formula & space group & case & functional & mean outward shift of the defect site's first shell of neighbours [Å] & largest shift of a host atom [Å] \\
\hline
GaAlN2 & C222 & neutral Ga-on-Al antisite, under -0.5% of biaxial strain in the (110) plane ({100} on the underlying cubic axes), 32-atom cell & GGA-PBE & 0.056 & 0.056 \\